Computed values

crystal  space group  case  theory  remark  result
RuRhAl2  Pm, #6  -  r2SCAN  -  theoretical VBM–CBM gap 0.0 eV
MnP-type NiSi  Pnma  -1.6% biaxial strain in the (001) plane  PBEsol  -  distance from Si to its farthest first-shell neighbor 2.619 Å; lattice strain perpendicular to the (001) planes 1.714 %
Fe5PtNi4  P4/mmm  +3.6% shear strain between [100] and [001]  PET-OMat-S (machine-learned potential)  -  strain energy per atom 6.963 meV per atom; τ 4.927 GPa
AgPO3  Fd-3m, #227  -  PBE  -  polycrystalline shear modulus in the Voigt-Reuss-Hill approximation 82.85 GPa; modulus of elasticity (Hill average) 218.1 GPa; elastic stiffness c11 286.9 GPa; elastic stiffness c12 153.4 GPa; elastic stiffness c44 95.75 GPa
V6O7F5  C2, #5  -  PBEsol  -  theoretical VBM–CBM gap 0.0 eV
ordered Hf0.125Ti0.875Si  Pm, #6  uniaxial [100] strain of -2.4%  PBE  -  theoretical VBM–CBM gap 0.0 eV
InS  -  2D form, +1.2% uniaxial strain along the shortest lattice vector  PBE+D3(BJ)+SOC  -  IP 6.3 eV
V2MoO8  -  sheet, +1% uniaxial strain along a shortest lattice vector  r2SCAN  -  mh* (harmonic average over directions) 5.306 m₀; strain energy per atom 0.615 meV per atom; uniaxial stress (tension positive) 0.615 N/m
defect chalcopyrite ZnGa2S4  I-4, #82  -  PBEsol  -  enthalpy of formation -0.8 eV per atom
Li4Au2AlPb  R3m, #160  -  PET-OMAD-S (machine-learned potential)  -  minimum optical phonon frequency ω_min at the Γ point (imaginary modes negative) 44.85 cm-1
Sn3SiS8  Pmmm  -  SevenNet-0 (machine-learned potential)  doubtful: it relaxed to a cell whose proportions differ from the given one's by over 8%  enthalpy of formation -0.2 eV per atom
L12 PtCu3  -  -  PW91  -  cell volume per atom 13 Å3/atom
ReSSe  -  sheet  PBEsol  -  E_vac − EF 4.4 eV
PtNiSi2  Pmn21, #31  -2.4% biaxial strain parallel to (001)  LDA  -  cell volume per atom 13 Å3/atom
ordered Sn0.5Ge0.5Se  -  2D form  HSE06  doubtful: the k-points may have missed a band edge, or a crossing of bands  IP 5.1 eV
ordered Ga0.5Al0.5N  Pmn21, #31  at p = 2 GPa  PBEsol  without LO-TO splitting  top zone-centre optical mode 723 cm-1